When Rh2Ca3 (space group R-3) is calculated with r2SCAN meta-GGA, the width of hyperbolic range is 0.00 eV and the mean interband ε2 from 800 to 2500 nm is 29.

When Pt2CuAu (space group R-3m) is calculated with r2SCAN meta-GGA, the width of hyperbolic range is 0.00 eV and the mean interband ε2 from 800 to 2500 nm is 37.

We ran r2SCAN meta-GGA on InScLu (space group P63/mmc) and found that its width of hyperbolic range is 0.00 eV and its mean interband ε2 from 800 to 2500 nm is 25.

When Pt2La5As (space group I4/mcm) is calculated with r2SCAN meta-GGA, the width of hyperbolic range is 0.00 eV and the mean interband ε2 from 800 to 2500 nm is 45.

We ran r2SCAN meta-GGA on AgMg8Sc2 (space group P4/mmm) and found that its width of hyperbolic range is 0.00 eV and its mean interband ε2 from 800 to 2500 nm is 41.

When Zn2Pt2ZrSr (space group P-3m1) is calculated with r2SCAN meta-GGA, the width of hyperbolic range is 0.48 eV and the mean interband ε2 from 800 to 2500 nm is 32.

We ran r2SCAN meta-GGA on Zn6Au3La2 (space group P-62m) and found that its width of hyperbolic range is 0.00 eV and its mean interband ε2 from 800 to 2500 nm is 58.

We ran r2SCAN meta-GGA on LaMgPt4Al2 (space group R-3m) and found that its width of hyperbolic range is 0.00 eV and its mean interband ε2 from 800 to 2500 nm is 47.

We ran r2SCAN meta-GGA on CaPd2Al2 (space group I4/mmm) and found that its width of hyperbolic range is 0.00 eV and its mean interband ε2 from 800 to 2500 nm is 31.

We ran r2SCAN meta-GGA on LaMg5Rh6 (space group Cmmm) and found that its width of hyperbolic range is 0.00 eV and its mean interband ε2 from 800 to 2500 nm is 40.

When Sn2Zr6P (space group P-62m) is calculated with r2SCAN meta-GGA, the width of hyperbolic range is 0.00 eV and the mean interband ε2 from 800 to 2500 nm is 38.

When In2Mg4Sr3 (space group C2/m) is calculated with r2SCAN meta-GGA, the width of hyperbolic range is 0.00 eV and the mean interband ε2 from 800 to 2500 nm is 42.

When TiPd3Be2 (space group P4/mmm) is calculated with r2SCAN meta-GGA, the width of hyperbolic range is 0.00 eV and the mean interband ε2 from 800 to 2500 nm is 35.

We ran r2SCAN meta-GGA on Al11Mg3 (space group Immm) and found that its width of hyperbolic range is 0.00 eV and its mean interband ε2 from 800 to 2500 nm is 80.

When Ca2Rh3IrP4 (space group P-4m2) is calculated with r2SCAN meta-GGA, the width of hyperbolic range is 0.00 eV and the mean interband ε2 from 800 to 2500 nm is 32.

When Sr2Ir2Zn (space group Immm) is calculated with r2SCAN meta-GGA, the width of hyperbolic range is 0.00 eV and the mean interband ε2 from 800 to 2500 nm is 20.

When IrMg2 (space group Cmcm) is calculated with r2SCAN meta-GGA, the width of hyperbolic range is 0.00 eV and the mean interband ε2 from 800 to 2500 nm is 19.

When Nb3RhC (space group Cmcm) is calculated with r2SCAN meta-GGA, the width of hyperbolic range is 0.00 eV and the mean interband ε2 from 800 to 2500 nm is 50.

When ordered PdTe0.5Se1.5 (space group C2/m) is calculated with r2SCAN+rVV10, the width of hyperbolic range is 0.00 eV and the mean interband ε2 from 800 to 2500 nm is 50.

When GaTi2Hf (space group P4/mmm) is calculated with r2SCAN meta-GGA, the width of hyperbolic range is 0.00 eV and the mean interband ε2 from 800 to 2500 nm is 46.

When BiAu2 (space group I4/mmm) is calculated with r2SCAN meta-GGA, the width of hyperbolic range is 0.00 eV and the mean interband ε2 from 800 to 2500 nm is 37.

When SnRu2Sc3 (space group P4/mmm) is calculated with r2SCAN meta-GGA, the width of hyperbolic range is 0.00 eV and the mean interband ε2 from 800 to 2500 nm is 26.

When Zn3Pt2IrLa3 (space group P-62m) is calculated with r2SCAN meta-GGA, the width of hyperbolic range is 0.00 eV and the mean interband ε2 from 800 to 2500 nm is 44.

When Ni2Y3Si4 (space group C2/m) is calculated with r2SCAN meta-GGA, the width of hyperbolic range is 0.00 eV and the mean interband ε2 from 800 to 2500 nm is 29.

We ran r2SCAN meta-GGA on Rh6BaGe4 (space group P-6m2) and found that its width of hyperbolic range is 0.00 eV and its mean interband ε2 from 800 to 2500 nm is 35.

We ran r2SCAN meta-GGA on Zr3GeCN (space group P-3m1) and found that its width of hyperbolic range is 0.00 eV and its mean interband ε2 from 800 to 2500 nm is 42.

When In2ZnRh2Mg5 (space group P4/mbm) is calculated with r2SCAN meta-GGA, the width of hyperbolic range is 0.00 eV and the mean interband ε2 from 800 to 2500 nm is 43.

When Fe5Co (space group Cmmm) is calculated with r2SCAN meta-GGA, the width of hyperbolic range is 0.00 eV and the mean interband ε2 from 800 to 2500 nm is 20.

When AgIr2Y5 (space group I4/mcm) is calculated with r2SCAN meta-GGA, the width of hyperbolic range is 0.00 eV and the mean interband ε2 from 800 to 2500 nm is 43.

When TiV2Ni (space group P4mm) is calculated with r2SCAN meta-GGA, the width of hyperbolic range is 0.00 eV and the mean interband ε2 from 800 to 2500 nm is 58.

We ran r2SCAN meta-GGA on Pd4Sr3Si4 (space group Immm) and found that its width of hyperbolic range is 0.00 eV and its mean interband ε2 from 800 to 2500 nm is 32.

We ran r2SCAN meta-GGA on Al2NiEr (space group Cmcm) and found that its width of hyperbolic range is 0.00 eV and its mean interband ε2 from 800 to 2500 nm is 27.